Simulation summary

Crystal & Symmetry & Case & Theory & Remark & Result \\
\hline
LiLuPdSn & F-43m & on the lattice of LiLuNiSn & HSE06 & - & mean distance to the nearest neighbour 2.788 Å; mean distance from the Pd site to its 8 nearest neighbours 2.788 Å \\
Al4NAs2Sb & I-4 & on the lattice of Ga4NAs2Sb & r2SCAN & - & mean distance to the nearest neighbour 2.186 Å; mean distance from the Al site to its first shell of neighbours 1.975 Å \\
zinc-blende InP & - & under +1.8% shear between [001] and [110] & HSE06 & - & mean distance to the nearest neighbour 2.548 Å; shortest distance from In to its first shell of neighbours 2.548 Å; longest distance from In to its first shell of neighbours 2.563 Å \\
BaAgAl & P4/nmm & on the lattice of BaAgSn & r2SCAN & - & mean distance to the nearest neighbour 3.005 Å; mean distance from the Al site to its 4 nearest neighbours 2.756 Å \\
Rb$_2$NaLiS$_2$ & #115 & using the K$_2$NaLiS$_2$ cell parameters & PBEsol & - & mean distance to the nearest neighbour 2.834 Å; mean distance from the Rb site to its 9 nearest neighbours 3.312 Å \\
MgBeGe$_2$As$_4$ & #82 & using the MgBeGe$_2$P$_4$ cell parameters & r2SCAN & - & mean distance to the nearest neighbour 2.267 Å; mean distance from the As site to its 4 nearest neighbours 2.344 Å \\
YInO$_3$ & #194 & using the LaInO$_3$ cell parameters & HSE06 & - & mean distance to the nearest neighbour 2.198 Å; mean distance from the Y site to its 6 nearest neighbours 2.406 Å \\
Ga$_2$S$_2$Te & #109 & - & r2SCAN & doubtful: two programs disagree under PBEsol & mean distance to the nearest neighbour 2.349 Å \\